DFT results

compound & space group & theory & result \\
\hline
MgFeO3 & R-3 & r²SCAN+U & formation energy from the elements -1.98 eV per atom \\
Sc5ZnAl4 & P4/mmm & r²SCAN & shear modulus G 48.6 GPa; Young's modulus (Y) 122 GPa; Poisson's ratio (μ) 0.25; D$_{calc}$ 3.47 g cm⁻³; inverse volume compressibility 82.3 GPa; universal anisotropy index (5G_V/G$_R$ + K$_V$/K$_R$ − 6) 4.7 \\
H1 O7 Rb1 S2 & P2$_1$/c, monoclinic & r²SCAN shifted to the HSE06 gap & refractive index along the b axis at 589 nm 1.52; index of refraction at 589 nm for light polarized 34° from the c-axis 1.53; n(589 nm) at 50° from the a axis 1.56 \\
Ba1 In1 Pt1 & C2/m, monoclinic & r²SCAN & formation energy from the elements -0.81 eV per atom \\